Computed values

r²SCAN+D3(BJ) run on monoclinic GaS3Sb3Te3 (Pm, #6) finished: volume = 27.5 A^3/atom